## tetragonal CaIrO2S (space group P4/mmm, No. 123)
AM05 results
computed energy gap: 0.00 eV